Computed values

Calculations on interstitial H in amorphous In-Ga-Zn oxide (In:Ga:Zn = 1:3:2) (168-atom sample no. 7) with HSE06 + transition-state theory with r²SCAN prefactors (remark: a learned potential made the glass; the activation energy is too high, to judge by measurements) yield a log₁₀ D$_{q}$ (cm² s⁻¹), q = +1, at 100 °C of -16.2, a log₁₀ D$_{q}$ (cm² s⁻¹), q = +1, at 200 °C of -13.1, a log₁₀ D$_{q}$ (cm² s⁻¹), q = +1, at 300 °C of -11.2 and a log₁₀ D$_{q}$ (cm² s⁻¹), q = +1, at 400 °C of -9.8.
Calculations on single Ir atom on unsupported 1H-phase MoSe$_{2}$ monolayer with one substitutional O at an upper-face Se site (at the energy maximum along the penetration reaction coordinate) with r²SCAN+rVV10 yield an energy required to deform the sheet of 5.81 eV.